Task: estimate the r2SCAN result for the (100) surface of AgZn₂GaS₄ (#121) (slab thickness = 8.2 Å).
Answer: electron affinity (EA) 4.4 eV

Q: What does HSE06 give for the (100) surface of ordered Cs₀.₆Rb₀.₄I (#12) (slab thickness = 15.3 Å)?
A: The electron affinity (EA) is 1.7 eV.

Q: What does PBEsol+D3(BJ) give for the (110) surface of wurtzite-derived Mg₂SbN₃ (#36) (slab thickness = 15.4 Å)?
A: The electron affinity (EA) is 4.0 eV.

Q: What does HSE06 give for the (001) surface of Ca2NbN3 (C2/c) (7.9 Å film)?
A: The electron affinity (EA) is 1.5 eV.

Task: estimate the HISS+SOC result for a neutral Sn vacancy in a sheet of SnPtS₂Se₂ (36 atoms/cell) (remark: doubtful).
Answer: electron affinity (EA) 4.9 eV

Task: estimate the r2SCAN result for the (001) surface of CaCoF₄ (#88) (slab thickness = 10.9 Å).
Answer: electron affinity (EA) 3.6 eV

Q: What does mTASK give for the (010) surface of GaAlAsSb (#25) (slab thickness = 10.5 Å)?
A: The electron affinity (EA) is 3.6 eV.

Task: estimate the PBEsol result for the (100) surface of SrTe₂ (#140) (slab thickness = 6.9 Å).
Answer: electron affinity (EA) 3.9 eV

Task: estimate the HSE06 result for the (001) surface of SnHgS₂ (#2) (slab thickness = 9.2 Å).
Answer: electron affinity (EA) 5.7 eV

Task: estimate the HSE06 result for the (10-10) surface of Cd₆Se₅Te (#157) (slab thickness = 19.6 Å).
Answer: electron affinity (EA) 4.2 eV

Q: What does r²SCAN+SOC give for the (010) surface of CsTlTeSe₂ (#12) (slab thickness = 8.1 Å)?
A: The electron affinity (EA) is 3.6 eV.

Task: estimate the HSE06 result for the (010) surface of Pb2HgS2I2 (C2/m) (6.6 Å film).
Answer: electron affinity (EA) 3.5 eV

Q: What does r2SCAN give for the (010) surface of InGaPAs (#25) (slab thickness = 14.2 Å)?
A: The electron affinity (EA) is 4.3 eV.

Task: estimate the vdW-DF-cx result for a two-dimensional crystal of NbSe₂I₂.
Answer: electron affinity (EA) 4.0 eV

Q: What does HSE06 give for the (11-20) surface of BaGeOsO6 (P312) (10.3 Å film)?
A: The electron affinity (EA) is 4.6 eV.

Task: estimate the HSE06@PBE result for the (001) surface of tetragonal barium tungsten oxide (slab thickness = 12.5 Å).
Answer: electron affinity (EA) 1.7 eV

Q: What does HSEsol give for the (110) surface of SrAg₂GeS₄ (#31) (slab thickness = 10.6 Å)?
A: The electron affinity (EA) is 3.1 eV.

Q: What does vdW-DF2 give for the (001) surface of Rb₂Te₅ (#12) (slab thickness = 10.2 Å)?
A: The electron affinity (EA) is 3.0 eV.

Task: estimate the HSE06 result for the (001) surface of Ba₂CoN₂ (#139) (slab thickness = 6.3 Å) (remark: doubtful).
Answer: electron affinity (EA) 1.0 eV

Task: estimate the HSE06 result for the (100) surface of ordered InAs₀.₈Sb₀.₂ (#44) (slab thickness = 6.6 Å).
Answer: electron affinity (EA) 4.3 eV

Q: What does r²SCAN+D3(BJ)-ATM give for the (001) surface of Sr₂ZnO₃ (#15) (slab thickness = 11.8 Å)?
A: The electron affinity (EA) is 2.0 eV.

Task: estimate the r2SCAN result for a two-dimensional crystal of tin(II) chloride (SnCl₂) (#12) (2-layer slab).
Answer: electron affinity (EA) 3.6 eV

Q: What does BEEF-vdW give for the (111) surface of Rb₂PdF₆ (#225) (slab thickness = 9.9 Å)?
A: The electron affinity (EA) is 4.7 eV.

Q: What does HSE06 give for the (100) surface of Pb₃SeTe₂ (#59) (slab thickness = 8.9 Å)?
A: The electron affinity (EA) is 3.6 eV.